## Zr₅ZnSn₃ (P6₃/mcm), In-for-Zn substitution, 1 out of 4
hybrid DFT (HSE06) results
density of electronic states g(E) within roughly 0.4 eV on either side of the Fermi level: 0.561 states/eV per atom

## Sc6In2O (Fm-3m), Cd substituting for In, 1 in 8
DFT (r2SCAN) results
density of electronic states g(E) within roughly 0.4 eV on either side of the Fermi level: 1.007 states/eV per atom

## Y₆In₂C (Fm-3m), P-for-C substitution, 1 out of 4
r2SCAN+SOC results
density of electronic states g(E) within roughly 0.4 eV on either side of the Fermi level: 0.693 states/eV per atom

## MgLaSn (P6₃/mmc), In-for-Mg substitution, 1 out of 12
mBEEF results
density of electronic states g(E) within roughly 0.4 eV on either side of the Fermi level: 0.529 states/eV per atom

## AlB2-type YB2 (P6/mmm), Ga substituting for B, 1 in 16
DFT (PBEsol) results
density of electronic states g(E) within roughly 0.4 eV on either side of the Fermi level: 0.351 states/eV per atom

## BaPd₂Al (R-3m), neutral Pd on the Al site, 52-atom supercell
DFT (r2SCAN) results
density of electronic states g(E) within roughly 0.4 eV on either side of the Fermi level: 0.427 states/eV per atom

## MgSn₂ (P-62m), In-for-Mg substitution, 1 out of 12
DFT (PBEsol) results
density of electronic states g(E) within roughly 0.4 eV on either side of the Fermi level: 0.511 states/eV per atom

## CrN (I4/m), W-for-Cr substitution, 1 out of 12
DFT (r2SCAN) results
density of electronic states g(E) within roughly 0.4 eV on either side of the Fermi level: 0.680 states/eV per atom

## MgIrP (P2₁/c)
DFT (r2SCAN) results
density of electronic states g(E) within roughly 0.4 eV on either side of the Fermi level: 0.195 states/eV per atom

## Ta₂Zn₃Al₃ (Pmmm), Ag-for-Zn substitution (next to 4 Al, 4 Ta and 4 Zn), 1 out of 12
r2SCAN+D3(BJ) results
density of electronic states g(E) within roughly 0.4 eV on either side of the Fermi level: 0.269 states/eV per atom

## Hf₄Cr₂CN₅ (P-3m1), neutral vacant C site, 48-atom supercell
DFT (PBEsol) results
density of electronic states g(E) within roughly 0.4 eV on either side of the Fermi level: 0.345 states/eV per atom
spin polarisation in the vicinity of the Fermi level: 7.12 %
total spin moment m_s of the cell: 18.73 μ_B
largest local magnetic moment (spin contribution): 2.123 μ_B

## TaNbW₄Mo₂ (P-4m2)
DFT (PBEsol) results
density of electronic states g(E) within roughly 0.4 eV on either side of the Fermi level: 0.431 states/eV per atom
G_Hill: 125.0 GPa
E_Hill: 326.7 GPa
elastic modulus C11: 440.8 GPa
elastic modulus C12: 220.9 GPa
elastic modulus C13: 182.0 GPa